Simulation summary

crystal & system & theory & remark & result \\
\hline
amorphous indium zinc oxide (In₀.₆₇Zn₀.₃₃O₁.₃₃₅) & - & r²SCAN+rVV10 & a learned potential made the glass; this method failed its lab check; its conductivities tend to be low & thermal conductivity (Allen-Feldman, 100 K) 0.449 W m-1 K-1; thermal conductivity (Allen-Feldman, 150 K) 0.580 W m-1 K-1; thermal conductivity (Allen-Feldman, 200 K) 0.670 W m-1 K-1; thermal conductivity (Allen-Feldman, 250 K) 0.730 W m-1 K-1; thermal conductivity (Allen-Feldman, 400 K) 0.820 W m-1 K-1; thermal conductivity (Allen-Feldman, 500 K) 0.846 W m-1 K-1 \\
amorphous germanium-oxygen (33.3 at.% Ge and 66.7 at.% O) & Si_{Ge} defect & HSE & this method missed its lab check; a learned potential made the glass; only 2 of 6 sites gave a value & σ of the vertical level E − EV over sites, q = +1 → 0 0.23 eV \\
a-Zn₀.₆Ga₀.₄Ox & - & r²SCAN+rVV10 & a learned potential made the glass & average Z*(Ga) 2.82 e; average Z*(O) -1.99 e; average Z*(Zn) 2.10 e \\
a-Ge–Se (38 at.% Ge and 62 at.% Se) & - & r²SCAN+rVV10 & a learned potential made the glass & harmonic vibrational heat capacity per unit mass at 100 K 0.221 J/(g K); harmonic vibrational heat capacity per unit mass at 150 K 0.266 J/(g K); harmonic vibrational heat capacity per unit mass at 200 K 0.289 J/(g K); harmonic vibrational heat capacity per unit mass at 250 K 0.301 J/(g K); harmonic vibrational heat capacity per unit mass at 300 K 0.308 J/(g K); harmonic vibrational heat capacity per unit mass at 400 K 0.315 J/(g K) \\